compound, space group, system, functional, a-axis length [Å], c-axis lattice parameter [Å], ⟨d⟩ from the doped site to its 4 NNs [Å], change in average atomic volume [%]
SrCaF2, R-3m, "O substituting for F, 12.5% O", r2SCAN, 4.071, 19.14, 2.362, -0.592